Simulation summary

L10 AuCu (P4/mmm), Sb substituting for Cu, 1 in 16 | r2SCAN | electronic density of states near the Fermi level (within about 0.4 eV): 0.285 states/eV per atom
Mo₃NiB₃ (Cmcm, #63), point defect Cl_B (next to 2 B), 1 in 18 | PBEsol | electronic density of states near the Fermi level (within about 0.4 eV): 0.449 states/eV per atom